{"formula": "Al4ZnPdY2", "sg": "Amm2", "xc": "OFR2", "density of states within about 0.2 eV of the Fermi level [states/eV per atom]": 0.351}